Within r²SCAN with semicore states, an O atom (bonded to 2 In and 1 Zn at 1.91 to 2.10 Å) in amorphous InGaZnO₄ with a low mass density of 4.75 g cm⁻³ (pristine structure from quench run 7) (remark: such values missed their lab check; a learned potential made the glass) is found to have a NQCC C_Q for ¹⁷O of 4.72 MHz.

thermal ALD of Al3Ta on Al-terminated Al3Ta(110) from TaF5, then Al(N(CH3)2)3, then H2 (doses: 10 Pa for 2 s then 100 Pa for 10 s then 100 Pa for 10 s, with 5 s purges) was studied in a mean-field microkinetic model on RPBE//rev-vdW-DF2 (worse than guessing on published processes) (remark: this model missed its lab check; saturation is unsure, as dense layers rebuild the surface; self-limited growth, off the film's composition), where its net growth per cycle (GPC) of Al at 200 °C equals 0.029 atoms/nm² and its net growth per cycle (GPC) of Ta at 200 °C equals 0.40 atoms/nm².

the gas-phase dissociation TeHEt → TeH + C2H5 was studied in CCSD(T)//ωB97X-D3(BJ) (remark: not checked against measurements), where its bond dissociation energy (BDE) at 0 K equals 2.12 eV.

the TiBr₄ adsorbate on (021)-oriented C49 TiSi₂ terminated by its Si plane (lattice constants a < c < b) was studied in optB88-vdW//rev-vdW-DF2 (remark: the same calculation in rev-vdW-DF2 missed its lab check; some starts fell apart, so it may be short-lived), where its Ead (negative = bound) equals -0.66 eV and its formation energy E_f with respect to solid titanium and gaseous HBr and H₂ equals -5.82 eV.

Within PBEsol with a finer k-mesh on r²SCAN+rVV10 geometries, a shorted capacitor of tetragonal (P4mm) BaTiO3 (001) between Ni-ended NiAl(001) electrodes (17 cation planes thick, ending in TiO2, CsCl-type NiAl strained to fit the film, abrupt single-domain model) (remark: the same calculation in r2SCAN+rVV10 missed its lab check; carriers spilled into the film in r2SCAN+rVV10, so barriers and fields reflect a pinned band edge, not the interface; includes any change in the interface's bonding) is found to have a change in electron barrier height on polarisation reversal (pointing away from the electrode minus towards it) of 0.33 eV.

Within r²SCAN ΔSCF on HSE06 geometries, an O atom (bonded to 1 H at 0.98 Å, 1 Al at 1.84 Å and 1 Ga at 1.88 Å; bonded to the added H; 0.2 Å into the amorphous InGa3Zn2O8 from the interface) at an O vacancy with added 2 H (charge +4; 0.7 Å into the amorphous InGa3Zn2O8 from the interface) in a stack of amorphous InGa₃Zn₂O₈ capped with amorphous Al₂O₃ (remark: atoms' shifts narrowly missed their lab check; one small model of the interface; includes a wider rearrangement of the stack; the passivant doesn't stay bonded at the defect) is found to have an O 1s chemical shift from the average binding energy in the bulk-like region of the amorphous InGa₃Zn₂O₈ in the absence of the defect of 2.50 eV.

Within rev-vdW-DF2, CCOH* → CCO* + H* on Rh(211) (remark: not checked against measurements) is found to have a reaction energy relative to isolated adsorbed species, without coadsorbate interactions of -0.13 eV.

SiGe (space group F-43m) doped with 2.2×10²⁰ cm⁻³ Bi occupying 0.926% of the Ge sublattice (ordered alloy, neutral dopants in a periodic supercell, undoped r2SCAN lattice parameters, without SOC) was studied in TASK on r²SCAN geometries (remark: not checked against measurements), where its root-mean-square matrix element for electron scattering by dopants, multiplied by the cell volume, at wavevector transfer 0.38 Å⁻¹ and 0.00 eV from the band edge equals 130 eV Å³.

the aqueous cleavage of the Si-O bond of Si(OSiH3)(OH)2-OSiH3 (a cluster model of SiO2) by H2PO4⁻ (3 further explicit waters, etchant at 1 mol/L, associative path) was studied in PBE0-D3(BJ)/SMD//B3LYP-D4 (remark: this method missed its lab check; the change with temperature is unreliable), where its lg(k/s⁻¹) per bond from Eyring theory at 80 °C and c(etchant) = 1 mol/L equals 3.1 and its lg(k/s⁻¹) per bond from Eyring theory at 160 °C and c(etchant) = 1 mol/L equals 2.9.

one Cr atom on a free-standing octahedral (1T) SnS₂ monolayer missing one S atom from the upper face and a nearest S atom from the lower face (adsorption site, 46-atom periodic sheet) was studied in HSE06+rVV10 on r²SCAN+rVV10 geometries (remark: the spin state depends on the k-mesh), where its top filled electronic level, measured from the vacuum level on the side where the atom sits equals -5.96 eV and its lowest unoccupied eigenvalue aligned to the electrostatic vacuum potential on the atom's side equals -5.09 eV.

A carbon vacancy defect complexed with an oxygen substitutional on carbon in 3C-carborundum (F-43m) (ground-state structure at each charge state q) was studied in HSE06 hybrid DFT (remark: not checked against measurements), where its charge-state +1 relaxation volume, Fermi level pinned to the valence band edge equals -2.5 Å^3, its defect relaxation volume in charge state +1 at EF = E_CBM equals -2.9 Å^3, its lower bound over defect orientations of the formation energy change per unit tensile biaxial strain in the (001) plane, charge +1, Fermi level at VBM equals 10 meV/%, its biaxial strain coefficient of the defect formation energy ((001) plane, tensile positive), highest value over all orientations, charge state +1, Fermi energy at the valence-band edge equals 68 meV/%, its dE_f/dε for uniaxial stress ∥ [110] (ε > 0 in tension, q = +1, EF = E_VBM, min. over orientations) equals -109 meV/% and its strain coefficient of the formation energy (tension positive) for uniaxial loading along [110] with free lateral relaxation, most positive over orientations, charge +1, Fermi level at EV equals 180 meV/%.

a single Ni adatom on a (1×1) Ni monolayer on Ru(0001) was studied in RPBE (remark: not checked against measurements; it's partly embedded in the top layer; the added element's arrangement is assumed), where its Ed (hopping, easiest direction) equals 0.106 eV and its exchange-mechanism migration barrier of the adatom at the surface equals 0.399 eV.

Within transition-state theory on optB88-vdW//r²SCAN+rVV10, the reaction Hf(NMe2)4 → Hf(NMe2)3* + NMe2* (Hf(NMe2)4 = tetrakis(dimethylamido)hafnium) at a full inhibitor layer of benzaldehyde (bound by benzaldehyde → C7H5O* + ½ H2; 2.0 per nm²) on bare (110) face of tungsten (1.48 nm² supercell, gas pressure 10 Pa) (remark: not checked against measurements; from a constrained structure, not a true saddle; the inhibitors move aside, over an unknown barrier; with estimated vibrations) is found to have a base-10 logarithm of the unimolecular rate constant from the adsorbed state in s⁻¹ at 250 °C of 1.4.

Within HSE06-D3(BJ)//r²SCAN+rVV10, the reaction Mo(C6H6)2 → Mo(C6H6)* + C6H6 on Cu2O(100) with 5.6 bridging OH per nm² (a model of copper's native oxide) (1.43 nm² cell) (remark: r2SCAN+rVV10 missed its lab check on barriers; a higher saddle may lie on the way; a lower path may exist; a structure isn't fully relaxed; an unconfirmed saddle; its electronic state is in doubt) is found to have a ΔETS (vs. separated reactants) of 0.76 eV.

Within r2SCAN meta-GGA, a hydrogen interstitial defect in ZB indium monophosphide (charge +1, C3v symmetry, local vibrational mode: the 4th highest of 4 found about its light atoms, mostly of atoms other than the defect's H, in a phonon gap) (remark: its lab check passed, but had no case like this; further local modes may be missing) is found to have a deuterium isotopic shift Δν in the harmonic approximation (D substituted for the defect H) of -2.6 cm^-1 and a ratio of harmonic wavenumbers before and after replacing the H atom in the defect with deuterium of 1.011.

Within rev-vdW-DF2//r²SCAN+rVV10, AlEt3 adsorbed on bare monoclinic HfO2(-111) (molecular adsorption, coverage 0.76 nm⁻²) (remark: not checked against measurements; counts from the monomer, though the vapour can be largely dimers) is found to have an energy of adsorption, negative when adsorption is favorable of -2.23 eV.

the ligand redistribution TaF₅(g) + Al(CH₃)₃(g) → Ta(CH₃)F₄(g) + Al(CH₃)₂F(g) was studied in ωB97X-D3(BJ), where its length of the first reactant's tantalum–fluorine bond undergoing reaction equals 1.85 Å, its Ta–F Mayer bond order in the first reactant (reacting bond) equals 1.07, its Ta Hirshfeld charge (first reactant) equals 1.04 e, its separation between the Al and C atoms of the second reactant's reacting bond equals 1.96 Å, its Mayer's bond order for the reacting aluminum-carbon bond in the second-listed reactant equals 1.05 and its aluminum partial charge in reactant 2 (Hirshfeld scheme) equals 0.59 e.

An In atom (bonded to 6 O; 2.15 Å from the defect) at an O vacancy (charge +2; the missing O was bonded to 2 In, 1 Ga and 1 Zn; nearest metals In at 2.2 Å, Ga at 2.3 Å, In at 2.3 Å, Zn at 2.9 Å and Zn at 3.4 Å) in non-crystalline In–Ga–Zn oxide with [In]:[Ga]:[Zn] = 2:1:3 was studied in LAK on r²SCAN geometries (remark: such values missed their lab check, which had only other elements; a learned potential made the glass; includes a lasting rearrangement of the glass), where its QCC C_Q for In-115 equals 323 MHz.

Within a collision-limit estimate on ωB97M(2)//PBE0-D3(BJ), the gas-phase reaction ZrCl(NH2)3 → ZrCl(NH2)2 + NH2 (remark: not checked against measurements) is found to have a log10 of the upper-bound first-order rate constant (s⁻¹) in the high-pressure limit at 200 °C of -27.8, a log10 of the upper-bound first-order rate constant (s⁻¹) in the high-pressure limit at 300 °C of -19.8 and a log10 of the upper-bound first-order rate constant (s⁻¹) in the high-pressure limit at 400 °C of -14.2.

a free-standing (-111) film of 6 cation layers cut from monoclinic (P21/c) HfO2 (bare, doped with 1 Nb for Hf and 1 N for O per 44 Å² cell, dopants in the second cation layer) was studied in r²SCAN+rVV10 (remark: not checked against measurements), where its mean effective co-ordination number of niobium equals 6.7, its average Nb bond length equals 2.067 Å, its mean net atomic charge of Nb from Bader analysis equals 2.80 e, its mean number of cations bound to N equals 4, its average N bond length equals 2.120 Å and its mean net atomic charge of N from Bader analysis equals -1.59 e.

A silicon–oxygen divacancy in sinoite (disilicon dinitride oxide) (charge 0, spin 1, about C1 symmetry, nucleus: Si with 1 O at 1.63 Å and 3 N at 1.69 to 1.74 Å, 1.69 Å from the atom with the most spin, the lower in isotropic coupling's size of 2 such) was studied in DD-PBE0 on HSE06 geometries (remark: the ground state is unsure; the isotropic part lacks core polarization), where its ²⁹Si a_iso equals 16.2 MHz and its anisotropic part b of the silicon-29 hyperfine interaction (where A∥ = a + 2b) equals -1.32 MHz.

Mg on the Zr sublattice at the 180° domain boundary on (010) in polar orthorhombic ZrO₂ (Pca2_1, No. 29) (tetragonal order parameter of opposite sign on the two sides, polar layers in registry, local Pbca stacking, charge q = -2, defect at (0, 0, 0) referred to the nonpolar parent cell, 54 Å² of wall per defect) was studied in r²SCAN+rVV10 (remark: not checked against measurements; uncorrected for its images' field, which can attract the wall), where its defect–domain-wall binding energy (positive = attractive) equals 0.039 eV and its absolute energy difference between the two domains equals 0.001 eV.

Within r²SCAN+rVV10, the etch step (*O)2(*S)SiF + H(g) → (*O)(*S)SiF• + *OH (H• breaking the Si-O back bond, from the O side; S in place of one of the site's O neighbours) on hydroxylated α-cristobalite SiO₂(101) with 4.9 single silanols per nm² (surface area of 1.63 nm² per cell) is found to have a QTAIM charge of the reacting O atom in the transition state of -1.56 e, a QTAIM charge of the reacting Si atom in the transition state of 2.90 e and a QTAIM charge of the reacting H atom in the transition state of 0.27 e.

An In atom (bonded to 6 O at 2.13 to 2.31 Å; 6.2 Å into the amorphous InGaZn4O7 from the interface) in a stack of amorphous Al2O3 on amorphous InGaZn4O7 was studied in r²SCAN ΔSCF on HSE06 geometries (remark: atoms' shifts narrowly missed their lab check; one small model of the interface), where its In 3d binding energy shift relative to the average inside the amorphous InGaZn₄O₇ equals -0.26 eV.